Simulation summary

commensurately strained Al₀.₂₅Ga₀.₇₅As on (001) GaAs, As atom (bonded to 1 Al at 2.42 Å and 3 Ga at 2.45 to 2.49 Å; 4.1 Å from the defect's centre; 4.9 Å into the Al0.25Ga0.75As from the interface) at Ga on As's site (charge -2; 5.0 Å into the Al0.25Ga0.75As from the interface) in a stack by HSE06 (remark: one small model of the interface; the alloy is an ordered stand-in) → IAO partial charge on As in the ground state -0.15 e